PBEsol predicts that scheelite-type calcium molybdenum oxide (I41/a) has a CBM effective mass of 2.67 mₑ.
MS0 gives trigonal TlGeBiI6 (P312) a CBM effective mass of 0.45 mₑ.